Simulation summary

| compound | space group | case | theory | remark | Seebeck coefficient S at T = 600 K and doping concentration 1e+18 cm⁻³ [μV/K] | Seebeck coefficient S at T = 600 K and doping concentration 1e+19 cm⁻³ [μV/K] | Seebeck coefficient S at T = 600 K and doping concentration 1e+20 cm⁻³ [μV/K] | Seebeck coefficient S at T = 600 K and doping concentration 1e+21 cm⁻³ [μV/K] |
|---|---|---|---|---|---|---|---|---|
| CaZn2P2 | P-3m1 | electrons | r2SCAN with spin–orbit coupling | The undoped crystal's own electrons and holes change the coefficient by 10 μV/K or more up to 10¹⁸ per cm³ at 900 K, and the second set's often at heavier doping and lower temperature too. Those values hang on the gap, and on giving electrons and holes the same relaxation time. r2SCAN usually makes a gap too narrow. HSE06 gives these bands a gap of 1.51 eV | -615 | -418 | -227 | -83 |
| CuPt-ordered AlGaAs2 | - | hole carriers | r2SCAN with spin–orbit coupling | - | 580 | 384 | 204 | 84 |